First-principles data

According to r²SCAN, BaCuIn<sub>2</sub>Sn (I4mm, #107) has a ρλ along the worst axis of 30.3 ×10⁻¹⁶ Ω m². At the r²SCAN level, Ag<sub>2</sub>CuZn<sub>3</sub> (C2/m, #12) shows a ρλ along the worst axis of 9.41 ×10⁻¹⁶ Ω m². At the r²SCAN level, Sc2IrPt3Si4 (P-4m2) shows a ρλ along the worst axis of 15.3 ×10⁻¹⁶ Ω m². At the r²SCAN level, Cu<sub>3</sub>HfZr (Cmcm, #63) shows a ρλ along the worst axis of 33.4 ×10⁻¹⁶ Ω m² and a spin polarization P of the electric current of -4 %. At the r²SCAN level, AuCu<sub>2</sub>Sc<sub>8</sub> (C2/m, #12) shows a ρλ along the worst axis of 99.3 ×10⁻¹⁶ Ω m². At the r²SCAN level, AgIn<sub>3</sub>Sr<sub>6</sub> (P2<sub>1</sub>/m, #11) shows a ρλ along the worst axis of 134 ×10⁻¹⁶ Ω m². At the r²SCAN level, P<sub>2</sub>PtTi<sub>2</sub> (P6<sub>3</sub>/mmc, #194) shows a ρλ along the worst axis of 28.7 ×10⁻¹⁶ Ω m². According to r2SCAN+rVV10, CoNiTe<sub>4</sub> (P2/m, #10) has a ρλ along the worst axis of 36.6 ×10⁻¹⁶ Ω m². According to r²SCAN, NbNiPTa (P2<sub>1</sub>/m, #11) has a ρλ along the worst axis of 25.7 ×10⁻¹⁶ Ω m². At the r2SCAN+rVV10 level, BaPt2BiSb (P21/m) shows a ρλ along the worst axis of 43.5 ×10⁻¹⁶ Ω m². According to r²SCAN, Au<sub>4</sub>Mg<sub>3</sub>Pd (P4/mmm, #123) has a ρλ along the worst axis of 12.6 ×10⁻¹⁶ Ω m². At the r²SCAN level, Pt<sub>3</sub>Sc<sub>2</sub>Zr (Cmmm, #65) shows a ρλ along the worst axis of 9.79 ×10⁻¹⁶ Ω m².